Simulation summary

1. Al13Ge2P10Sb5 (P1), close pair: HISS computed widest gap near the Fermi level 0.904 eV, computed gap between filled and empty levels 0.659 eV
2. trigonal HfZrTaS₆ (P312), isolated sheet, 2 layers thick: rVV10 cleavage energy 0.43 J/m²
3. orthorhombic WTiC₂ (Pmm2), neutral C vacancy (V_C) (next to 4 Ti and 2 W), 32-atom supercell, referenced to the pure elements: BEEF-vdW (remark: doubtful: it includes the strain energy of another functional's geometry) formation energy 0.36 eV
4. (112̄0) rhombohedral Ti₃AgTe₆ surface (R3̄), 6.6 Å thick film: HSEsol density of states within about 0.2 eV of the Fermi level 0.495 states/eV per atom
5. orthorhombic K₂CrOF₅ (Cmcm), S at the F position (S_F) (site 2 of 3), dopant: S, 10%: DD-r²SCANH computed widest gap near the Fermi level 3.815 eV, computed gap between filled and empty levels 3.815 eV, net spin moment of the cell 3 μB, largest spin moment on one atom 1.515 μB
6. (101̄1) rhombohedral Ni₂CuSn₄ surface (R3̄m), 10.7 Å thick film: r2SCAN mean distance to the nearest neighbour 2.557 Å, distance between the film's outermost nuclei 9.352 Å, shortest distance between two atoms 2.478 Å
7. Mn2GaGe (I4mm): HSE06 computed band gap 0.00 eV
8. CoPt8 (I4/mmm), (110) surface, 17.5 Å film: PBEsol net magnetic moment 0.44 μB per atom
9. orthorhombic SrPbHf₂O₆ (Imm2): PBEsol computed widest gap near the Fermi level 3.401 eV, computed gap between filled and empty levels 3.401 eV
10. orthorhombic NaBa₂Ni₃O₆ (Fmmm): AM05+U (remark: doubtful) computed widest gap near the Fermi level 1.106 eV
11. Mg9Si5 (P63/m), Cd substituting for Mg (4-fold site), 1 in 18: r2SCAN density of states within about 0.4 eV of the Fermi level 0.068 states/eV per atom
12. Nb2W8Mo (C2/m), (001) surface, 13.7 Å film: HSE06 work function 3.87 eV
13. Mo5Ir4Rh (P4/mmm), (110) surface, 5.8 Å film: r2SCAN surface energy 3.36 J/m²
14. (101̄0) hexagonal CdZn₂S₂Se surface (P6₃mc), 10.3 Å thick film: HSE06 mean distance to the nearest neighbour 2.369 Å, distance between the film's outermost nuclei 8.784 Å, shortest distance between two atoms 2.210 Å
15. Nb2MoVS8 (P-6m2): LDA (VWN) density of states within about 0.4 eV of the Fermi level 0.542 states/eV per atom, spin polarisation near the Fermi level -3.09 %, largest spin moment on one atom 0.555 μB
16. monoclinic Sc₃AsTe₃ (P2₁/m), neutral Sc vacancy (V_Sc) (next to 1 As and 5 Te), 28-atom simulation cell: MS-PBEl density of states within about 0.4 eV of the Fermi level 0.328 states/eV per atom
17. rhombohedral SrZnC₂O₆ (R3̄), S at the O position (S_O), dopant: S, 2.38%: HSE06 computed widest gap near the Fermi level 5.195 eV, computed gap between filled and empty levels 5.195 eV
18. orthorhombic W₂TiVO₈ (Imm2), neutral O interstitial (Oᵢ), 36-atom supercell, referenced to the pure elements: r2SCAN (remark: doubtful: the cells may be in different spin or electronic states, so their differences needn't come from the stated change) formation energy -0.93 eV
19. (001) orthorhombic ZrNiSi₂ surface (Cmcm), 7.6 Å thick film: HSE06 work function 4.29 eV
20. orthorhombic Cu₂HgSiSe₂Te₂ (Aem2): r2SCAN lattice constant a 8.434 Å, lattice constant b 8.350 Å, lattice constant c 11.58 Å, density 6.262 g/cm³, mean distance to the nearest neighbour 2.460 Å, mean distance from Cu to its 4 nearest neighbours 2.531 Å
21. KAuTe (P63/mmc), Pb substituting for Au, 25% Pb: r2SCAN lattice constant a 4.741 Å, lattice constant c 10.63 Å, mean distance from the doped site to its 3 nearest neighbours 3.058 Å, change in volume per atom 9.864 %
22. rhombohedral Nb₃W₃Al₂ (R32): SCAN (remark: doubtful: it includes the strain energy of another functional's geometry) formation energy -0.12 eV per atom
23. cubic Cs₂AgRhF₆ (Fm3̄m): r2SCAN volume 17.3 Å³ per atom
24. Y2Ni2Sn, (010) film, about 11 Å thick, with Au for the outermost Ni: HISS density of states within about 0.2 eV of the Fermi level 0.425 states/eV per atom